{"compound": "TiWCo4", "space_group": "P-6m2, hexagonal", "system": "Sc_{Ti} center, 1 in 6", "method": "PBEsol", "ΔE_sub [eV]": 0.25}
{"compound": "NaHf2VF11", "space_group": "C2/m, monoclinic", "system": "Br_{F} center (site 1 of 5), 1 in 22", "method": "HSE06", "ΔE_sub [eV]": 3.95}
{"compound": "Rb3FeO3", "space_group": "C2/m, monoclinic", "system": "Mg_{Fe} center, 1 in 6", "method": "r2SCAN", "ΔE_sub [eV]": -0.64}
{"compound": "CoPdGe2Si2", "space_group": "R3m, rhombohedral", "system": "Al_{Si} center (4-fold site), 1 in 8", "method": "SevenNet-0 (machine-learned potential)", "ΔE_sub [eV]": -0.43}